ωB97M-V/SMD//B3LYP-D4 predicts that the intermediate in the aqueous cleavage of the Si-Si bond of Si(OH)3-SiH3 (a cluster model of silicon) by HF2⁻ (no further explicit waters, etchant at 1 mol/L, associative path; at this point: adduct) has a Si(central)–Si(leaving) Wiberg index of 0.86, an IAO-derived charge of the silicon center of 1.58 e, a q_IAO(leaving Si) of 0.24 e and a new-bond Si–F Wiberg index of 0.44.

CCSD(T)//ωB97X-D3(BJ) predicts that the electron-induced loss of a singly charged chlorine cation from gas-phase AsO₂Cl leaving neutral AsO₂ and 2 free electrons (remark: not checked against measurements) has a thermochemical threshold at 0 K of 15.55 eV.

r2SCAN predicts that SiO2 (P3121) (α-quartz structure, in shear on (11-20) along [0001], other stresses relaxed) (remark: the indices depend on the axes' setting, which may be turned 180° about c from the usual one) has a Cauchy shear stress at 1.4% shear strain of 0.75 GPa, a Cauchy shear stress at 3.5% shear strain of 1.78 GPa, a Cauchy shear stress at 7% shear strain of 3.32 GPa, a Cauchy shear stress at 8.8% shear strain of 4.05 GPa, a Cauchy shear stress at 9.6% shear strain of 4.26 GPa and a Cauchy shear stress at 10.1% shear strain of 4.20 GPa.

r²SCAN with HSE06 band edges predicts that Cu on Zr's site in HfZrO4 (P-1) (an ordered alloy, in the growth that favours it most, with chemical potentials relative to the elements of -0.47 eV for Cu and -9.04 eV for Zr) (remark: not checked against measurements) has a formation energy (charge -3, Fermi level at VBM) of 10.51 eV and a formation energy (E_F = E_g/2) of 1.08 eV.

r²SCAN+rVV10//rev-vdW-DF2 gives cyclo[C(CHCH₂)CCCHCH]* → cyclo[C(CHCH)CCCHCH]* + H* on Ru(101̄5) (remark: the same calculation in rev-vdW-DF2 missed its lab check) an E_a from the adsorbed reactant of 0.56 eV.

RPBE//rev-vdW-DF2 predicts that (CH₃)₃CN adlayer/MoSi₂(101̄1) (hexagonal phase, Si-terminated) (slab cell with a surface area of 1.78 nm²) (remark: not checked against measurements; the surface itself rearranges; at best metastable in rev-vdW-DF2; may be far too high, as forms that rebuild the surface were set aside) has a Ē_f per adsorbate (θ = 5.1 nm⁻², zero of energy: CH₄(g), NH₃(g), H₂(g)) of 5.69 eV.

HSE06 (partly with r²SCAN force constants) + T-matrix and Boltzmann transport predicts that In-site Ta in ZB indium monophosphide (defects of charge +2 at 1 × 10²⁰ cm⁻³, no scattering by free electrons or holes) (remark: the same calculation in r2SCAN missed its lab check on dopants that give free carriers; the defect's scattering is probably a little low; from a small supercell, whose images affect the defect strongly) has a lattice thermal conductivity κ_L at 200 K of 33.8 W/m·K, a lattice thermal conductivity κ_L at 400 K of 20.1 W/m·K and a lattice thermal conductivity κ_L at 600 K of 14.6 W/m·K.

r²SCAN+rVV10 gives SiH3(NEt2) adsorbed on bare Ge(100), with buckled dimers (p(2×2)) (coverage 0.78 per nm², intact) a Bader net charge on the adsorbed molecule or its fragments of 0.05 e and a change in vacuum level on adsorption of -0.99 eV.

RPBE//r²SCAN+rVV10 predicts that the reaction OH(surface) + 1/2 F2(g) → F(surface) + 1/2 O2(g) + 1/2 H2(g) on hydroxylated monoclinic HfO₂(1̄11) with terminal and bridging OH coverages of 2.3 and 2.3 per nm², in which 1.5 OH per nm² have been replaced by F (1.31 nm² slab cell) (remark: not checked against measurements) has an average ΔE of reaction over the coverage range from zero to the present coverage of -0.94 eV.

RPBE//r²SCAN+rVV10 gives the reaction OH(surface) + 1/2 Cl2(g) → Cl(surface) + 1/2 O2(g) + 1/2 H2(g) on hydroxylated (0001) surface of wurtzite ZnO with 5.6 nm⁻² bridging OH, after Cl-for-OH exchange of 5.5 nm⁻² (1.08 nm² slab cell) (remark: not checked against measurements; the polar slab has an unscreened field) an average ΔE of reaction over the coverage range from zero to the present coverage of 0.58 eV.

B2GP-PLYP-D3(BJ)//ωB97X-D3(BJ) gives F atom loss from gaseous WF(NH₂) to form W(NH₂) (remark: not checked against measurements; a ground state's spin is unsure) a BDE at 0 K of 6.13 eV.

r²SCAN+rVV10 gives the etch step *AlF + HF(g) → *AlF-F + H (on 1 O) (HF splitting its H-F bond) on amorphous Al2O3 with 7.2 F per nm² (at a site with one Al that starts bonded to F at 1.78, O at 1.80, O at 1.88, O at 1.88 and O at 1.88 Å, 1.11 nm² cell) (remark: not checked against measurements; a lower path may exist; a surface atom is also pulled from its site; one patch of a glass that a learned potential made; one site of one small amorphous model; the surface is metastable, as it has a lower form) an activation energy from the adsorbed state of 0.39 eV, a ΔE_TS vs. isolated reactants of -0.62 eV and an E_a,rev of 0.78 eV.

RPBE ΔSCF on r²SCAN+rVV10 geometries predicts that a Cl atom (bonded to As, and to Cu of the surface) of intact adsorbed AsCl3 on clean Cu(111) surface (1.14 nm⁻² coverage) (remark: its lab check passed, but had no case like this; at best metastable, as a reacted form is lower) has a BE(Cl 2p3/2) relative to the Fermi edge with single-line experimental calibration of 198.38 eV.

RPBE on r²SCAN+rVV10 geometries gives one rhenium atom on an unsupported, defect-free monolayer of 1H-WSe₂ (remark: not checked against measurements; a lower state that displaces an atom of the sheet isn't counted) an energy barrier for passing through the monolayer from its lowest-energy site of 0.74 eV.

rev-vdW-DF2 predicts that a cluster of 3 Cu atoms on the bare GaN(101̄0) surface (not reacted with the substrate) (remark: the same calculation in r2SCAN+rVV10 missed its lab check) has an energy of the heaped or upright form less the flat-lying form of 0.84 eV.

rev-vdW-DF2 predicts that CNH₂(a) → NH₂(a) + C(a) on the Si-terminated (111) face of the C54 polymorph of TiSi₂ (remark: this method missed its lab check) has an E_a from the adsorbed reactant of 0.53 eV.

TASK on r²SCAN geometries predicts that aluminum-doped 3C-SiC (F-43m) with [Al_Si] = 4.5×10²⁰ cm⁻³ (0.926% of that sublattice) (non-SOC calculation, ordered array of neutral impurities, host at its undoped r2SCAN lattice constants) (remark: the same calculation in HSE06 missed its lab check) has a calculated hole-induced band gap change in the pristine host (jellium model, equal carrier density) of 0.012 eV, a conductivity effective mass of the undoped host with an equal hole concentration in jellium of 0.650 m_e and an unscreened plasma energy of the pristine host with as many holes and a uniform compensating background charge of 0.975 eV.

r²SCAN+rVV10 gives ZrO₂ (polar orthorhombic, No. 29) doped with Lu and Ta on 12.5% and 12.5% of the cation sites respectively (zero stress, single Zr₂₄Lu₄Ta₄O₆₄ SQS, homogeneous polarization switching via Pbcm, O ions crossing the cation planes) an average displacement of the anions with respect to the cations of 0.697 Å and an average dynamical charge per anion along the switching path of -2.02 e.

ωB97X-D3(BJ) gives gaseous SeH(NHMe)⁺ (doublet, cation of: hydrido(methylamido)selenium) a Hirshfeld charge on Se of 0.48 e, a Hirshfeld charge on the terminal H atom bonded to the central Se of 0.11 e, a Hirshfeld charge on the methylamido ligand of 0.41 e, a spin population (Hirshfeld) of the selenium atom of 0.48, a Hirshfeld N_α − N_β for the terminal H on the central Se of 0.01 and a Hirshfeld spin population on the methylamido ligand of 0.51.

r²SCAN + T-matrix and Boltzmann transport gives an As interstitial in 3C-carborundum (F4̄3m, no. 216) (1 × 10^20 defects per cm^3, each with charge +1 and 2 unpaired electrons, no phonon scattering by free carriers) (remark: this method missed its lab check on dopants that give free carriers; the defect's scattering is probably a little low; leaves out scattering by the defect's spin or reorientation; may not be converged in the phonon mesh) a lattice thermal conductivity κ_L at 200 K of 213 W/m·K, a lattice thermal conductivity κ_L at 400 K of 132 W/m·K and a lattice thermal conductivity κ_L at 600 K of 98.9 W/m·K.

r2SCAN predicts that Bi on Si's site next to interstitial Si in diamond cubic Si (Fd-3m) (charge +1) (remark: such values missed their lab check; one k-point can split like atoms by about 0.3 eV; the frozen core may make Si's shifts 10 to 20% too large) has a Si 2p BE(defective) − BE(pristine), initial state only, single atom, 2nd highest value of 3 kinds of site at 3.6 Å from the defect centre of 0.57 eV, an initial-state ΔE_B(Si 2p), defective minus perfect crystal, for a single atom 3.6 Å from the defect centre (highest signed value of 3 site types there) of 0.64 eV, an average change in silicon 2p binding energy from its perfect-crystal value for 2 atoms 4.0 Å from the defect center (initial-state approximation) of 0.60 eV, an average initial-state Si 2p core-level shift (CLS, binding-energy scale) from pristine bulk for 2 atoms in the shell 4.1 Å from the defect center, lower in value of the shell's 2 environments of 0.36 eV, a Si 2p BE shift vs. defect-free bulk in the initial-state approximation (single atom 4.1 Å from the defect centre, higher-valued of 2 environments at this distance) of 0.44 eV and a Si 2p binding energy shift relative to defect-free bulk in the initial-state approximation (single atom 4.3 Å from the defect centre) of 0.37 eV.

CCSD(T)//ωB97X-D3(BJ) predicts that the gas-phase ion-pair formation e⁻ + Si(NH2)(OMe) → Si(OMe)⁺ + NH2⁻ + e⁻ (remark: not checked against measurements) has a thermochemical threshold at 0 K of 9.93 eV.

B3LYP-D4/C-PCM gives the intermediate in the aqueous oxidation of the Ge-Si bond of GeH-Si at a corner of a ten-atom cage cut from silicon and capped with H, as on a (111) face, with Si elsewhere (a cluster model of SiGe) by HO2⁻ (3 further explicit waters, etchant at 1 mol/L, multistep oxidation; at this point: with the bond whole) a Ge–Si distance to the leaving group of 2.878 Å.

r²SCAN + a Boltzmann size-effect model gives LaPt (Cmcm, no. 63) ((100) single crystal, transport along [001], fully diffuse surface scattering (p = 0)) (remark: not checked against measurements; its bulk resistivity comes from a calculation that missed its lab check) a thin-film resistivity at 295 K and 5 nm thickness of 19.7 μΩ·cm, a thin-film resistivity at 295 K and 10 nm thickness of 17.0 μΩ·cm and a thin-film resistivity at 295 K and 20 nm thickness of 15.6 μΩ·cm.